formula & space group & case & method & remark & result \\
\hline
Ba$_{2}$GaTaO$_{6}$ & #123 & - & PBE & doubtful & CBM effective mass 0.44 m0 \\
Al2Se2ClBr & Pmm2 & +2.4% biaxial strain in the (001) plane & r²SCAN & - & calculated E$_{gap}$ 1.91 eV \\